r2SCAN run on monoclinic ZrO2 (P21/c), Ge on Zr's site next to interstitial O, charge 0, on the O site with 4 Zr at 2.15 to 2.27 Å finished: Bader charge of Zr (mean over 2 atoms 3.1 Å from the defect's centre) = 2.67 e, Bader charge of O (one atom 3.6 Å from the defect's centre) = -1.32 e, Bader charge of Zr (one atom 3.7 Å from the defect's centre) = 2.66 e, Bader charge of O (one atom 3.7 Å from the defect's centre) = -1.37 e, Bader charge of Zr (one atom 3.9 Å from the defect's centre) = 2.66 e, Bader charge of Zr (one atom 4.0 Å from the defect's centre) = 2.67 e